First-principles data

r2SCAN+rVV10 gives the band of the Mo-Cl stretch of Cl bonded to Mo (mixed with the Mo-S stretch of SH bonded to Mo; one mode per cell) at the reacting site after the step O-MoOCl3* + H2S → O-MoOCl2(SH)* + HCl (earlier: MoOCl4 binds at O-H and loses Cl as HCl) on α-cristobalite SiO2(101) with 4.9 single silanols per nm² (1.6 nm² cell) (remark: such values missed their lab check in r2SCAN+rVV10; the product may have lower forms; less sure, as it couples to atoms that were held) a harmonic wavenumber of 370 cm-1.